Formula  Symmetry  Case  Theory  Remark  Result
ordered NiIn1.25Ga0.75  No. 215  in the Pt4In5Ga3 lattice  AM05  doubtful  DOS within ~0.4 eV of EF 0.492 states/eV per atom
HfSnO4  No. 166  -  SevenNet-0 (machine-learned potential)  -  formation energy -2.48 eV per atom
LaCuOS  P4/nmm  -  r2SCAN  without LO-TO splitting  highest-frequency Γ mode without LO–TO splitting 470 cm-1
Cs3BrI2  No. 123  -  PBE  -  lowest optical phonon frequency at Γ (imaginary shown as negative) 19.66 cm-1
ordered PdTe0.5Se1.5  No. 7  biaxially strained by -3% in the (001) plane  r²SCAN+rVV10  -  DOS within ~0.4 eV of EF 0.479 states/eV per atom
PbTiO3  R3m  -  PBEsol  doubtful  lowest optical phonon frequency at Γ (imaginary shown as negative) 54.37 cm-1
ordered Si0.5Ge0.5  No. 156  ε_[0001] = +1%, uniaxial  PET-OMAD-S (machine-learned potential)  -  lowest optical phonon frequency at Γ (imaginary shown as negative) 59.46 cm-1
wolframite-type ScTaO4  No. 13  -1.5% [100] uniaxial strain, lateral dimensions fixed  PBE  -  average distance from each atom to its closest neighbor 1.962 Å; minimum first-shell coordination distance d_min of Sc 2.078 Å; longest Sc bond length in the first coordination shell 2.175 Å
NbW3Se8  Pmm2  -3% biaxial strain in the (010) plane  PBE+D3(BJ)  -  longest Se bond length in the first coordination shell 2.559 Å; strain perpendicular to the (010) plane 1.204 %
InAl3As4  Cm  -  PBEsol  -  lattice parameter a 13.55 Å; unit cell dimension b 4.087 Å; c-axis lattice parameter 7.076 Å; crystallographic density Dx 4.265 g/cc; average distance from each atom to its closest neighbor 2.473 Å; β angle of the conventional unit cell 100.0 deg
LiCa3MgB3N6  No. 166  (0001)-plane biaxial strain: +3.6%, cell clamped out of plane  PBEsol  -  static k value 27.4
Cs3TmFe2O6  No. 58  -  PBE+U  -  atomic volume 21.3 Å^3/atom
MoSSe  No. 156  -  GFN1-xTB (tight binding)  doubtful: it relaxed to a cell whose proportions differ from the given one's by over 8%  relative energy vs. P-6m2 ordering 4.473 meV/atom
CdPbO2  -  two-dimensional crystal  PBEsol  doubtful  VBM depth below vacuum 3.97 eV
Au6InSn  No. 123  -  MACE-MPA-0 (machine-learned potential)  -  atomic volume 19.3 Å^3/atom
ordered In0.5Ga0.5Te  No. 123  -  PBE  -  bulk modulus B 42 GPa